Calculated properties

We ran DFT (LDA) on a (001) surface slab of BiMnSe<sub>2</sub>Br (about 13 Å thick, with In for the outermost Bi) and found that its calculated energy band gap is 0.0 eV.